Q: What does r2SCAN give for monoclinic Ca₂La₄CoNi₃ (#8) (+2% isotropic strain within the (001) plane)?
A: The unit cell dimension a is 8.287 Å, the unit-cell parameter b is 7.905 Å, the c is 8.489 Å, the mass density is 5.362 g/cm3, the mean NN distance is 2.868 Å and the shortest Ca–neighbor distance in the first coordination shell is 3.313 Å.